Computed values

Crystal & Symmetry & System & measured & Method & Remark & Result \\
\hline
GaAl$_2$B$_3$N$_6$ & Pm & neutral Ga-on-Al antisite defect (site 2 of 2), 24-atom supercell & - & HSE06 & - & calculated widest DOS gap near the Fermi level E$_F$ 4.359 eV; calculated E$_{LUMO}$ − E$_{HOMO}$ 4.359 eV \\
LaBiAl$_2$O$_6$ & Imm2 & - & - & DD-RSH-CAM & - & calculated widest DOS gap near the Fermi level E$_F$ 5.614 eV; calculated E$_{LUMO}$ − E$_{HOMO}$ 5.614 eV \\
Y$_5$Ru$_2$O$_{12}$ & C2/m & substitutional Rh impurity at the Ru site, sublattice concentration 1/4 & - & HISS & - & calculated widest DOS gap near the Fermi level E$_F$ 2.362 eV; calculated E$_{LUMO}$ − E$_{HOMO}$ 2.362 eV; total spin moment m$_s$ of the cell 9 Bohr magnetons; maximum local spin moment 1.885 Bohr magnetons \\
Ba2LaRuO6 & R-3 & Cl substituting for O, 1 in 18 & - & PBEsol & not the ground state & calculated widest DOS gap near the Fermi level E$_F$ 0.967 eV; calculated E$_{LUMO}$ − E$_{HOMO}$ 0.000 eV \\
Al2S3 & R-3 & neutral S vacancy, 70-atom cell & undoped Al2S3 (wurtzite): band gap 4.1 eV (298 K) & AM05 & - & calculated widest DOS gap near the Fermi level E$_F$ 1.453 eV; calculated E$_{LUMO}$ − E$_{HOMO}$ 1.453 eV \\
Sr2HfSnO6 & I4/m & Pb substituting for Sn, 1 in 4 & - & r2SCAN & - & calculated widest DOS gap near the Fermi level E$_F$ 3.470 eV; calculated E$_{LUMO}$ − E$_{HOMO}$ 3.470 eV \\
Ga$_6$Al$_2$P$_3$As$_5$ & Pm & neutral P-on-As antisite defect (site 2 of 5), 32-atom supercell & - & vdW-DF-cx & - & calculated widest DOS gap near the Fermi level E$_F$ 1.182 eV; calculated E$_{LUMO}$ − E$_{HOMO}$ 1.182 eV \\
Ga$_4$Al$_3$P$_4$As$_3$ & Imm2 & neutral Ga vacancy (site 3 of 4), 28-atom supercell & - & EV93 & - & calculated widest DOS gap near the Fermi level E$_F$ 1.093 eV; calculated E$_{LUMO}$ − E$_{HOMO}$ 0.000 eV \\